Calculations on Cl2 H5 N1 (No. 44) (strained +1.8% in shear between [010] and [001]) with r2SCAN+D3(BJ) yield a strain energy per atom of 0.045 meV/atom and a σ_shear of 0.054 GPa. Calculations on O3 Pb1 Rh1 (No. 194) with DFT (PBEsol) yield a frequency of the lowest Γ-point optical mode (negative values denote imaginary frequencies) of -149.0 cm-1, a reflectivity R(λ = 589 nm) of 25.84 %, an index of refraction at 589 nm of 2.788, a k at 589 nm of 0.829 and a k at 193 nm of 2.210. With SG4, we obtain for Au2CdGeSe2Te2 (Fmm2) (remark: doubtful: it includes the strain energy of another functional's geometry) a formation energy from the elements of -0.07 eV/atom. With r2SCAN meta-GGA, we obtain for Br1 Cl1 Cr1 F1 In1 (No. 25) (spins antiparallel between neighbouring (001) planes) (remark: doubtful: the gap is so narrow that the bands may be crossed or inverted) a computed direct gap Eg,dir of 0.679 eV. Calculations on C2H4N2O2 (No. 14) (external pressure of 1.5 GPa) with LAK yield a computed VBM–CBM gap of 3.88 eV. With PET-OMat-S (machine-learned potential), we obtain for Ge1 Li2 Pb1 S3 Se1 (No. 8) a formation energy from the elements of -0.80 eV/atom. With PET-OMat-S (machine-learned potential), we obtain for Be3 Mg2 S1 Se4 (No. 160) a G_Hill of 23.73 GPa, a modulus of elasticity (Hill average) of 62.74 GPa, a C11 of 98.31 GPa, a C12 of 35.75 GPa, a C13 of 30.97 GPa and a C33 of 141.9 GPa. Calculations on Au1 K3 Na2 O2 Te1 (No. 115) ((001)-plane biaxial strain: +1%) with MACE-MPA-0 (machine-learned potential) yield a cell volume per atom of 27.9 Å³/atom.